Calculated properties

Formula	Space group	Method	Result	expt.
HfKSeS	P2_1/m	r2SCAN+rVV10	density 5.91 g/cm³; cohesive energy 4.95 eV/atom; states at Fermi level 0.349 per eV per atom	-
CuVO3	Fmmm	r2SCAN+rVV10	density 3.68 g/cm³; energy above competing phases 113 meV/atom; cohesive energy 5.37 eV/atom	-
Ag4NbS2	P321	r2SCAN+rVV10	density 8.00 g/cm³; energy above competing phases 21 meV/atom; cohesive energy 4.18 eV/atom; states at Fermi level 0.27 per eV per atom	-
Sc2Cl3	C2/m	r2SCAN+rVV10	density 2.93 g/cm³; energy above competing phases -8 meV/atom; cohesive energy 4.55 eV/atom	-
Nb4ScC5	I4/m	r²SCAN	density 6.96 g/cm³; energy above competing phases 1 meV/atom; cohesive energy 7.50 eV/atom; states at Fermi level 0.27 per eV per atom	-
HgSeO2F	P21/c	r2SCAN+rVV10	density 6.25 g/cm³; energy above competing phases 22 meV/atom; cohesive energy 2.99 eV/atom	-
Cs2Sr2W3O12	P213	r²SCAN	density 4.60 g/cm³; energy above competing phases 51 meV/atom; cohesive energy 5.96 eV/atom	-
Mg5SnSb2	R-3m	r2SCAN+rVV10	density 3.89 g/cm³; energy above competing phases 11 meV/atom; cohesive energy 2.66 eV/atom	-
Li4BaAl	Cmcm	r²SCAN	density 1.88 g/cm³; energy above competing phases 52 meV/atom; cohesive energy 2.03 eV/atom; states at Fermi level 0.71 per eV per atom	-
orthorhombic BaCl2	Pnma	r2SCAN+rVV10	density 3.99 g/cm³; energy above competing phases -2892 meV/atom; cohesive energy 4.65 eV/atom	density = 3.9 g/cm³ (given as relative density), cohesive energy = 4.42 eV per atom (heats of formation)
half-Heusler RuZrTe	-	r²SCAN	density 8.53 g/cm³; energy above competing phases -53 meV/atom; cohesive energy 5.58 eV/atom	-
RbYTe2O6	P2_1/c	r²SCAN	density 4.78 g/cm³; energy above competing phases 23 meV/atom; cohesive energy 4.66 eV/atom	-
BaZnBO3F	P-6	r²SCAN	density 4.89 g/cm³; energy above competing phases 8 meV/atom; cohesive energy 5.54 eV/atom	-
Li2BaBi2	P4/nmm	r²SCAN	density 6.66 g/cm³; energy above competing phases -20 meV/atom; cohesive energy 2.78 eV/atom; states at Fermi level 0.40 per eV per atom	-
AlNaSi	P4/nmm	r²SCAN	density 2.10 g/cm³; states at Fermi level 0.12 per eV per atom	-
Zr3Lu	Pm-3m	r²SCAN	density 7.65 g/cm³; cohesive energy 5.24 eV/atom; states at Fermi level 1.57 per eV per atom	-